rhenium at the coincidence-lattice interface of molybdenum (110) with the (0001) face of β-phase Si3N4, solute on an Mo site, 1.1 Å from the interface, 1.05 nm²/solute, 15:2 matched surface cells, rotated 19.5°, Si3N4 strained by 3.6%/1.5% / r2SCAN meta-GGA (remark: not checked against measurements; an idealized interface, with no sites tried inside the Si3N4) / segregation energy from a substitutional site in bulk Mo (negative if bound): -0.18 eV
Si3Ge (P-4m2) with Ga on 3.12% of the Ge sites (3.8×10²⁰ cm⁻³), ordered alloy, periodic array of neutral dopants, at the undoped r2SCAN lattice, no spin-orbit coupling / LAK on r2SCAN geometries (remark: not checked against measurements) / band velocity relative to the undoped band's (corrected for the array's band folding, at the Fermi surface): 0.97 / spectral weight kept by the unfolded band (at the Fermi surface): 91 % / share of the band on Ga (at the Fermi surface): 4.0 % / share of the band on the replaced atom before doping (at the Fermi surface): 1.1 %
amorphous InGaZnO4 (cooled at 3 K/ps), Ga atom (bonded to 5 O at 1.80 to 2.19 Å), defect-free, quenched sample 7 / r2SCAN meta-GGA (remark: such values missed their lab check; a learned potential made the glass) / quadrupole coupling C_Q of ⁷¹Ga: 19.8 MHz / field-gradient asymmetry η: 0.75
amorphous Al2O3 with 7.2 OH per nm², reaction O-H* + Hf(NMe2)4 → O-Hf(NMe2)3* + HNMe2 (Hf(NMe2)4 = tetrakis(dimethylamido)hafnium) at a full inhibitor layer of acetylacetone (enol) (bound by Hacac + OH* → C5H7O2* + H2O; 3.6 per nm²), 1.11 nm² cell, gas at 10 Pa / transition-state theory on ωB97M-V//r2SCAN+rVV10 (remark: not checked against measurements; from a constrained structure, not a true saddle; one patch of a glass that a learned potential made; the slab has a lower form; with estimated vibrations) / Arrhenius activation energy of the reaction from the adsorbed state (250 °C): 1.44 eV / log10 of the rate constant of the reaction from the adsorbed state in s⁻¹ (250 °C): -0.7 / log10 of the reaction probability per collision (250 °C): -15.9
amorphous SiO2 (densified), one Ne atom, at one cell's lowest site, centred 3.02 Å from the nearest atom of the undisturbed glass, closest contacts Ne to O 3.03 Å and Ne to O 3.03 Å / PBE0-D3(BJ) on r2SCAN+rVV10 geometries (remark: not checked against measurements; the glass is a bond-switching model) / solution energy (from the free gas, negative if bound): -0.08 eV
aqueous conversion of [Fe(C2H6O2)(H2O)4]³⁺ (octahedral, sextet, ligand bound by 2 alcohol OH, protonated at coordinated alcohol O ×2) to [Fe(C2H6O2)(H2O)5]³⁺ (octahedral, sextet, ligand bound by 1 alcohol OH, protonated at alcohol O and coordinated alcohol O), balanced by liquid water; ligand, in any protonation state: ethylene glycol / PBE0-D3(BJ)/SMD//B3LYP-D4 with no outer waters (remark: not checked against measurements) / standard Gibbs energy change at 25 °C: -0.8 kJ/mol
hafnium oxide in Pca2_1, No. 29, Ti_Hf / DD-RSH-CAM (remark: less sure for a partly filled d or f shell; this method missed its lab check) / transition level above valence band (0/-1): 4.15 eV / transition level below conduction band (0/-1): 2.96 eV / transition level above valence band (-1/-2): 5.85 eV / transition level below conduction band (-1/-2): 1.25 eV
beta-silicon nitride in P6_3/m, No. 176, (B_Si–Hf_Si) defect complex, charge 0, C1 but nearly Cs symmetry, local vibrational mode: the 2nd highest of 3, in a phonon gap / PBEsol at r2SCAN's lattice (remark: its lab check passed, but had no case like this; may lie within the host's longitudinal optical band) / harmonic wavenumber: 789 cm-1
CaCu4P2 in P42/mnm, r2SCAN structure / r2SCAN meta-GGA / ballistic conductance per area (across the (001) plane): 0.314 ×10¹⁵ S/m² / ballistic conductance per area (across the (100) plane): 0.177 ×10¹⁵ S/m² / ballistic conductance per area (across the (110) plane): 0.181 ×10¹⁵ S/m² / ballistic conductance per area (across the (101) plane): 0.308 ×10¹⁵ S/m² / ballistic conductance per area (across the (111) plane): 0.297 ×10¹⁵ S/m²
gas-phase dissociation AlH2(NMe2) → AlH2 + NMe2 / B2GP-PLYP-D3(BJ)//ωB97X-D3(BJ) (remark: not checked against measurements) / bond dissociation energy at 0 K: 4.08 eV
HZO in Pc, No. 7, N_i, polar orthorhombic phase, Hf and Zr in alternate (001) planes, charge 0, spin 1/2, about C1 symmetry, nucleus: O with 2 Hf at 2.06 to 2.16 Å and 1 Zr at 2.11 Å, 2.59 Å from the atom with the most spin / DD-PBE0 on HSE06 geometries / isotropic ¹⁷O hyperfine coupling a: -15.0 MHz / axial ¹⁷O hyperfine coupling b (A∥ = a + 2b): -4.96 MHz / quadrupole coupling eQVzz/h of ¹⁷O: 1.79 MHz / net spin on the atom (in its Voronoi cell): 0.029 electrons
*SiF2 → *SiF + *F on Mo(110) predosed with silicon to 14.3 atoms nm⁻², lateral cell area: 1.12 nm² / harmonic transition-state theory on rev-vdW-DF2 (remark: this method missed its lab check on clean surfaces' barriers; the saddle has no imaginary mode on a rigid slab) / log10 of the forward rate constant in s⁻¹ (200 °C): 4.5 / log10 of the forward rate constant in s⁻¹ (300 °C): 5.9 / log10 of the forward rate constant in s⁻¹ (400 °C): 6.8 / log10 of the backward rate constant in s⁻¹ (300 °C, per site at unit coverages): 6.8 / log10 of the reaction probability per collision from the gas (300 °C): 0.0
bare Ag(111), ordered monolayer of the carboxylic acid C5H10O2 (R-COOH → RCOO* + ½ H2, R = butyl) / BEEF-vdW on rev-vdW-DF2 geometries (remark: not checked against measurements; a small difference, which magnifies errors) / reaction energy per added molecule (on going from 3.97 to 4.63 per nm², negative if favourable): 0.4 eV / reaction energy per added molecule (on going from 4.63 to 5.56 per nm², negative if favourable): 0.0 eV
amorphous In-Ga oxide (In:Ga = 1:5), O atom (bonded to 1 In and 2 Ga; 2.53 Å from the defect) at an O vacancy (charge 0; the missing O was bonded to 3 Ga; nearest metals Ga at 1.4 Å, Ga at 1.5 Å, Ga at 2.3 Å, Ga at 2.7 Å and Ga at 3.4 Å) / HSE06 on r2SCAN geometries (remark: such values missed their lab check; a learned potential made the glass; includes a lasting rearrangement of the glass) / quadrupole coupling C_Q of ¹⁷O: 4.38 MHz
bare Pt(111), (benzene)(1,3-cyclohexadiene)ruthenium adsorbed, 1.07 nm² cell / optB88-vdW//r2SCAN+rVV10 (remark: not checked against measurements; a lower, reacted state exists; its electronic state is in doubt) / molecular adsorption energy (negative if bound): -1.50 eV
rhodium in Fm-3m, No. 225, one hydrogen atom captured by a single vacancy, exposed to H2 gas at 1 bar, equilibrium vacancy population, compound formation suppressed / PBEsol on rescaled r2SCAN geometries (remark: not checked against measurements) / log10 of the solubility in H atoms per host atom (100 °C): -25.6 / log10 of the solubility in H atoms per host atom (400 °C): -15.3 / log10 of the solubility in H atoms per host atom (800 °C): -10.5